Calculated properties

Crystal & Symmetry & System & Method & Remark & Result \\
\hline
alpha-Al2O3 & R-3c & C on Al's site next to N on O's site, charge -2 & r2SCAN meta-GGA & such values missed their lab check, which had only other elements & initial-state chemical shift of the aluminum 2p binding energy for one atom 2.2 Å from the centre of the defect, referenced to the perfect lattice -0.62 eV; initial-state chemical shift of the aluminum 2p binding energy for one atom 2.3 Å from the centre of the defect, referenced to the perfect lattice -0.60 eV; initial-state chemical shift of the aluminum 2p binding energy for one atom 2.4 Å from the centre of the defect, referenced to the perfect lattice -0.42 eV; initial-state chemical shift of the aluminum 2p binding energy for one atom 3.3 Å from the centre of the defect, referenced to the perfect lattice -1.33 eV; initial-state chemical shift of the aluminum 2p binding energy for one atom 3.7 Å from the centre of the defect, referenced to the perfect lattice -1.14 eV \\
wurtzite AlN & P63mc & vacancy of N, charge -1 & r2SCAN meta-GGA & such values missed their lab check, which had only other elements; the ground state's spin is unsure & initial-state ΔE$_B$(Al 2p) w.r.t. perfect crystal (avg. of 2 atoms at r = 1.8 Å from defect center, lower-valued of 2 site types at this r) -0.53 eV; Al 2p BE shift vs. defect-free bulk in the initial-state approximation (single atom 1.8 Å from the defect centre, higher-valued of 2 environments at this distance) -0.42 eV; initial-state chemical shift of the aluminum 2p binding energy for one atom 1.9 Å from the centre of the defect, referenced to the perfect lattice -0.68 eV; initial-state chemical shift of the aluminum 2p binding energy for one atom 3.0 Å from the centre of the defect, referenced to the perfect lattice -0.47 eV; initial-state chemical shift of the aluminum 2p binding energy for one atom 4.8 Å from the centre of the defect, referenced to the perfect lattice -0.59 eV \\